With EAM (force field), we obtain for Ni₃Ag [Pmm2] a cell volume per atom of 12.9 Å^3/atom.
Calculations on Sc₅P₄Sb [R-3m] with SevenNet-l3i5 (machine-learned potential) yield a cell volume per atom of 19.9 Å^3/atom.